Calculated properties

| Compound | Symmetry | Case | Method | Result |
|---|---|---|---|---|
| Ta-Al compound TaAl5 | R-3c | under uniaxial strain of +2.25% in the [0001] direction | GGA-PBE | volume 17 Å³/atom |
| molybdenum tin sulfide (MoSn2S6) | R-3 | uniaxially strained by -1.5% along [0001], zero transverse strain | rev-vdW-DF2 | mean distance to the nearest neighbour 2.465 Å; shortest distance from Sn to its first shell of neighbours 2.622 Å; longest distance from Sn to its first shell of neighbours 2.622 Å |
| Cd3Zn3STe5 | Cm | -1.5% biaxial strain in the (001) plane, other dimensions held | GLLB-SC | hole mass (harmonic mean over directions) 0.263 m_e |
| indium hafnium tungsten oxide (In2HfWO7) | Cm | - | PET-OMat-S (machine-learned potential) | volume 16 Å³/atom |